{"formula": "AlB2-type molybdenum diboride", "case": "in the NbB₂ lattice", "measured": "unstrained MoB2 (phase not stated): Debye temperature 534 K (calorimetric, low temperature, acoustic modes only convention, low-temperature heat capacity)", "xc": "PBEsol", "Debye temperature from elastic constants [K]": 690.5}
{"formula": "w-boron nitride", "sg": "P6₃mc", "case": "external pressure of 10 GPa", "measured": "BN (wurtzite, P63mc) at ambient pressure: Debye temperature 1400 K (300 K)", "xc": "PBEsol", "Debye temperature from elastic constants [K]": 1938}
{"formula": "VZrN₂", "sg": "R3̄m", "xc": "PBEsol", "Debye temperature from elastic constants [K]": 744.0}
{"formula": "hexagonal Ag2O", "sg": "P-3m1", "measured": "Ag2O (Pn-3m): Debye temperature 90 K", "xc": "PBEsol", "Debye temperature from elastic constants [K]": 246.8}
{"formula": "KRbTe", "sg": "F4̄3m", "xc": "rSCAN", "Debye temperature from elastic constants [K]": 130.9}
{"formula": "CuIr", "sg": "P6̄m2", "xc": "PBE", "Debye temperature from elastic constants [K]": 325.8}
{"formula": "Al₂PAs", "sg": "P4̄m2", "xc": "PBEsol", "Debye temperature from elastic constants [K]": 442.6}
{"formula": "Pd₃Mo", "sg": "I4/mmm", "xc": "r2SCAN", "Debye temperature from elastic constants [K]": 387.9}